Simulation summary

DFT-r2SCAN run on Zn2PdSr (R-3m) finished: mean Bader atomic volume of strontium = 21.5 Å^3, mean Bader atomic volume of palladium = 27.7 Å^3, mean Bader atomic volume of zinc = 19.9 Å^3
DFT-r2SCAN run on ReCeCaH6 (F-43m) finished: C11 = 153 GPa, C12 = 33.4 GPa, C44 = 33.7 GPa